First-principles data

the oxygen vacancy with an added hydrogen atom near the interface of monoclinic HfO2(001) deposited on amorphous SiO2 (depth in a-SiO2 = 2.0 Å, relative to interface 1) was studied in TASK (remark: one site in one model; one charge is only metastable; the passivant doesn't stay bonded at the defect; includes a wider rearrangement of the stack; the same calculation in HSE06 missed its lab check), where its Et − EV (+2/+1, m-HfO2) equals -0.19 eV.